Formula; System; Method; Remark; Result
bare Cu(110); ordered monolayer of the phosphonic acid C10H6F17O3P (R-PO(OH)2 → RPO3H* + ½ H2, R = 1H,1H,2H,2H-perfluorodecyl); BEEF-vdW on rev-vdW-DF2 geometries; this kind of calculation missed its lab check; most favourable monolayer density in terms of energy per molecule (of 2.79, 3.19 and 3.72) 3.72 molecules/nm²
(-111) face of bare monoclinic ZrO2; ordered monolayer of the thiol C6HF5S (R-SH → RS* + H*, R = pentafluorophenyl, H* on a surface anion); r2SCAN+rVV10 on rev-vdW-DF2 geometries; this kind of calculation missed its lab check; coverage Γ with the lowest energy per adsorbed molecule (2.25 or 3.38) 2.25 molecules/nm²
clean tungsten (110) surface; ordered monolayer of the phosphonic acid C11H23O3P (R-PO(OH)2 → RPO3H* + ½ H2, R = undec-10-enyl); optB88-vdW on rev-vdW-DF2 geometries; this kind of calculation missed its lab check; most favourable monolayer density in terms of energy per molecule (of 3.54, 4.04 and 4.72) 4.72 molecules/nm²
(-111) face of bare monoclinic HfO2; ordered monolayer of the phosphonic acid C6H2F5O3P (R-PO(OH)2 → RPO3H* + H*, R = pentafluorophenyl, H* on a surface anion); optB88-vdW on rev-vdW-DF2 geometries; "this kind of calculation missed its lab check; at one density or more, protons moved, so the layer isn't quite the equation's product"; coverage Γ with the lowest energy per adsorbed molecule (2.29 or 3.44) 2.29 molecules/nm²
H-terminated Ge(111) (one H per surface Ge atom); ordered monolayer of the alkyne C12H5F17 (Ge-H* + R-C≡CH → Ge-CH=CHR*, R = 1H,1H,2H,2H-perfluorodecyl); BEEF-vdW on rev-vdW-DF2 geometries; this kind of calculation missed its lab check; most favourable monolayer density in terms of energy per molecule (of 2.41, 2.89 and 3.61) 2.89 molecules/nm²
(0001) plane of low quartz (α-SiO2) with a silanol number of 9.7 OH/nm² (all geminal); ordered monolayer of the silanetriol C7H10O3Si (O-H* + R-Si(OH)3 → O-Si(OH)2R* + H2O, R = benzyl); BEEF-vdW on rev-vdW-DF2 geometries; "this kind of calculation missed its lab check; the silanes aren't cross-linked; at one density or more, includes a rearrangement of the surface"; coverage Γ with the lowest energy per adsorbed molecule (3.25 or 4.87) 3.25 molecules/nm²
clean gold (111) surface; ordered monolayer of C6H6O (R-OH → RO* + ½ H2, R = phenyl); optB88-vdW on rev-vdW-DF2 geometries; "this kind of calculation missed its lab check; without the herringbone reconstruction"; most favourable monolayer density in terms of energy per molecule (of 3.43, 3.92 and 4.58) 3.92 molecules/nm²
adsorbate-free wurtzite-structure ZnO(10-10); ordered monolayer of the phosphonic acid C6H6F9O3P (R-PO(OH)2 → RPO3H* + H*, R = 1H,1H,2H,2H-perfluorohexyl, H* on a surface anion); rev-vdW-DF2; this kind of calculation missed its lab check; most favourable monolayer density in terms of energy per molecule (of 1.99, 2.39 and 2.98) 2.98 molecules/nm²